Computed values

Crystal & Case & Functional & Remark & Result \\
\hline
interstitial H near the interface of amorphous Al2O3 on amorphous InGa3Zn2O8 & 1.9 Å into the amorphous Al2O3 from interface 1, bonded to 1 O at charge +1, bonded to 1 Ga at charge -1 & HSE06 & one site in one model; one charge is only metastable; the H stays a proton, with its electrons on the stack's own atoms; this method missed its lab check; includes rebonding & ε$_{vert}$(0→+1) − E$_{VBM}$(a-InGa$_{3}$Zn$_{2}$O$_{8}$) 2.01 eV; energy gained by relaxing the defect in charge state +1 from the geometry of charge state 0 1.87 eV; mass-weighted structural difference between the equilibrium geometries in charge states +1 and 0 8.0 amu^½ Å \\
oxygen vacancy near the a-HfO$_{2}$/a-InGa$_{3}$Zn$_{2}$O$_{8}$ interface & 6.3 Å deep in the a-InGa$_{3}$Zn$_{2}$O$_{8}$ layer measured from interface 2, bonded to 3 Ga and 1 Zn & HSE06 & one site in one model; a metastable level; this method missed its lab check; includes rebonding & ε$_{vert}$(+1→0) − E$_{VBM}$(a-InGa$_{3}$Zn$_{2}$O$_{8}$) 3.09 eV; energy gained by relaxing the defect in charge state 0 from the geometry of charge state +1 1.37 eV; ε$_{vert}$(0→+1) − E$_{VBM}$(a-InGa$_{3}$Zn$_{2}$O$_{8}$) 0.27 eV; energy gained by relaxing the defect in charge state +1 from the geometry of charge state 0 1.44 eV; mass-weighted structural difference between the equilibrium geometries in charge states +1 and 0 9.1 amu^½ Å \\